Computed values

AlCa₃P₃ [P6₃/m, hexagonal], (0001) facet by r2SCAN -> ionization potential 4.8 eV
CoScO3 [Pnma], (112) surface, no spin by r2SCAN -> ionization potential 5.9 eV
In₂MgSiP₄ [Pc, monoclinic], (010) facet by r²SCAN+rVV10 -> ionization potential 5.4 eV
ordered Mg₁.₅Cd₀.₅VF₆ [Cmm2, orthorhombic], (100) facet by r²SCAN+U -> ionization potential 4.6 eV
CrLaTeO₆ [P3̄1c, trigonal], (101̄2) facet by r2SCAN -> ionization potential 4.8 eV
SnCa₂Te₃ [P3̄m1, trigonal], (011̄4) facet by r²SCAN+rVV10 -> ionization potential 4.2 eV
NaBaScMoO6 [F-43m], (100) surface by r2SCAN -> ionization potential 4.6 eV
Sr₃As₂O₆ [R3̄m, rhombohedral], (101̄1) facet by r2SCAN -> ionization potential 5.4 eV
TiBaN₂ [P4/nmm, tetragonal], (001) facet by PBEsol -> ionization potential 1.9 eV
ordered Ga₀.₅Al₀.₅N [Pmc2₁, orthorhombic], (010) facet by r²SCAN+rVV10 -> ionization potential 6.0 eV
Zn₂MgSe₃ [Cmc2₁, orthorhombic], (100) facet by r2SCAN -> ionization potential 6.4 eV
MoTe₂ [R32, rhombohedral], (0001) facet by r²SCAN+D4 -> ionization potential 5.0 eV; vs measured: MoTe2 (P63/mmc): ionisation energy 4.9 eV ((0001) face, photoemission)
CaSc2Se4 [R-3m], (0001) surface by r²SCAN+rVV10 -> ionization potential 7.0 eV
BaMg₃GeBiF [P3̄m1, trigonal], (0001) facet by r²SCAN+rVV10 -> ionization potential 2.0 eV
Ga₃LuSrS₇ [P31c, trigonal], (101̄0) facet by r²SCAN+rVV10 -> ionization potential 6.3 eV
Ca3TeO6 [P21/c], (10-2) surface by r2SCAN -> ionization potential 4.9 eV
FeSbO₄ [P2/c, monoclinic], (111̄) facet by r2SCAN -> ionization potential 7.2 eV
AlGaZnCdSbAsS₂ [P2₁, monoclinic], (100) facet by r2SCAN -> ionization potential 5.3 eV
Li2V4O11 [C2/m], (110) surface by r²SCAN+U+rVV10 -> ionization potential 8.2 eV
La3Zn3As3N2 [Pmmn], (012) surface by r²SCAN+rVV10 -> ionization potential 3.6 eV
Ti₃La₂Cs₂O₁₀ [I4/mmm, tetragonal], (001) facet by r²SCAN+U+rVV10 -> ionization potential 3.0 eV
Bi₂Si₂O₇ [C2/m, monoclinic], (010) facet by PBEsol -> ionization potential 5.6 eV
Mo₆HfCs₈O₂₄ [C2/m, monoclinic], (111̄) facet by r2SCAN -> ionization potential 6.0 eV
H₂SiCO [P6̄2m, hexagonal], (101̄0) facet by r²SCAN+rVV10 -> ionization potential 5.6 eV